DFT results

According to r²SCAN, Ta6FeAl (Pm-3) has a shortest Ta–Ta distance of 2.53 angstrom, a closest Ta–Fe contact distance of 2.86 angstrom and a closest Ta–Al contact distance of 2.88 angstrom.

According to r²SCAN, monoclinic lithium strontium lanthanum oxide Li3Sr3La5O12 (Pm, #6) has a closest Li–O contact distance of 1.90 angstrom, a closest La–O contact distance of 2.29 angstrom and a closest Sr–O contact distance of 2.49 angstrom.